crystal & symmetry & system & theory & result \\
\hline
HfO2 & Pca21 & (100) surface, 5.2 Å film & PBEsol & mean nearest-neighbour (NN) spacing 1.993 Å; geometric slab thickness excluding atomic radii 4.489 Å; closest atom–atom distance 1.988 Å \\
Mg5Al2Zn & Amm2 & - & r2SCAN & DOS within ~0.4 eV of E$_{F}$ 0.382 states/eV per atom \\